We ran GGA-PBE on the (10-12) surface of BaPd (space group P63/mmc) and found that its surface energy is 0.54 J/m². We ran HSE06 defect energies in mass action on 4H-SiC:Al ([Al] = 10^20.4 cm⁻³, growth temperature 2200 °C, anion share 1) and found that its log10 of the holes per cm³ is 19.55, its log10 of the solubility per cm³ is 20.30 and its supersaturation is 0.0991 eV. We ran r²SCAN on BePt (space group Pm-3m) and found that its volume is 11.3 Å³ per atom. When Si(111)–CH3 (ε = −2.5%) is calculated with LDA (remark: counted from the hydrogen-terminated face), the added surface stress is 0.180 N/m.